{"compound": "the reaction SiH2I2* → SiHI2* + H* on Si-terminated PtSi(011) (axes b < a < c) precovered with 3.8 CH3 per nm²", "system": "1.58 nm² cell", "method": "optB88-vdW//rev-vdW-DF2", "remark": "the same calculation in rev-vdW-DF2 missed its lab check on clean surfaces' barriers", "activation energy from the adsorbed reactant [eV]": 0.26, "E_a of the reverse step, with the products adsorbed apart as the reference [eV]": 1.55}
{"compound": "zinc blende GaN co-doped with 8.33% Li and 16.7% Hf on the cation sites", "system": "fully relaxed, single Ga36Hf8Li4N48 SQS", "method": "DFT-LDA", "remark": "not checked against measurements", "total energy difference with respect to the wurtzite phase [meV per formula unit]": 74.8}
{"compound": "bare Rh(111)", "system": "O atom (in C5H7O2; bonded to C, and to 2 Rh of the surface) of the adsorbed product of the step Cu(acac)2 → Cu(acac)* + acac*, coverage 1.01 per nm²", "method": "r2SCAN on r2SCAN+rVV10 geometries", "remark": "the product may have lower forms", "ground-state QTAIM charge of O [e]": -1.02, "final-state partial charge on O from Bader analysis, including the charge of the core hole [e]": -0.71, "Bader electron gain ΔN of the adsorbate in response to core ionization (overestimates the transferred charge)": 0.82}
{"compound": "migration of the N atom deeper into TaSi2 at its Si-terminated (10-12) surface", "system": "4.9 at./nm² of adsorbed N (5 per simulation cell), surface-to-subsurface migration of the weakest-bound atom between its most stable sites, final depth up to 2.15 Å, others as surface spectators", "method": "rev-vdW-DF2", "remark": "not checked against measurements", "overall energy barrier without zero-point correction [eV]": 0.96, "ZPE correction to the activation energy [eV]": -0.02, "kinetic prefactor (300 °C) [s⁻¹]": 8.8e+12}